First-principles data

* TiP3N6 (space group C2/c, monoclinic): r2SCAN+rVV10 E_f -0.77 eV per atom
* GeRu2O6 (space group P-42_1m, tetragonal), spin-unpolarized: r2SCAN meta-GGA E_f -1.39 eV per atom
* PdScB (space group Pmmm, orthorhombic): r2SCAN meta-GGA E_f -0.83 eV per atom
* CuBiBaF7 (space group Pc, monoclinic): r2SCAN meta-GGA E_f -2.85 eV per atom
* HfCuO3 (space group P2_1, monoclinic): r2SCAN meta-GGA E_f -2.48 eV per atom
* MoMn2Ge (space group Fm-3m, cubic), spin-unpolarized: r2SCAN meta-GGA E_f 0.13 eV per atom
* WHfBaO6 (space group P-1, triclinic): r2SCAN meta-GGA E_f -3.13 eV per atom
* Sn3CuAs5 (space group P1, triclinic): r2SCAN+rVV10 E_f -0.06 eV per atom
* PtSmGeBr7 (space group P2_1/m, monoclinic): r2SCAN+rVV10 E_f -1.16 eV per atom
* NbRuLi2O6 (space group P2/c, monoclinic): r2SCAN meta-GGA E_f -2.11 eV per atom
* IrRh4Zr (space group P4/mmm, tetragonal): r2SCAN meta-GGA E_f -0.48 eV per atom
* OsAc6O12 (space group R-3, rhombohedral): r2SCAN meta-GGA E_f -3.14 eV per atom
* VNb2Se9 (space group P2_1/m, monoclinic): r2SCAN+rVV10 E_f -0.74 eV per atom
* tetragonal sodium thioantimonate: r2SCANh E_f -0.96 eV per atom
* AgTaBa (space group P-3m1, trigonal): r2SCAN meta-GGA E_f -0.11 eV per atom
* TiNb2Fe4Al (space group P4/mmm): GGA-PBEsol E_f -0.31 eV per atom
* LuVBi2 (space group P-3m1): r2SCAN+rVV10 E_f -0.44 eV per atom
* NiSb2O4 (space group P2_1/c, monoclinic): r2SCAN+U+rVV10 E_f -1.30 eV per atom
* Sc2MnBaS5 (space group Pmc2_1, orthorhombic): r2SCAN meta-GGA E_f -2.04 eV per atom
* InMg3LaAs4 (space group P-42m, tetragonal): r2SCAN+rVV10 E_f -0.76 eV per atom
* TiCrF8 (space group P4_12_12, tetragonal): r2SCAN+U+rVV10 E_f -3.08 eV per atom
* W2ZnO5 (space group Pbca, orthorhombic): r2SCAN meta-GGA E_f -1.95 eV per atom
* BeMg2Si3N6 (space group Pna2_1, orthorhombic): r2SCAN meta-GGA E_f -1.34 eV per atom
* VLiF3 (space group R3c, rhombohedral): r2SCAN+U E_f -3.05 eV per atom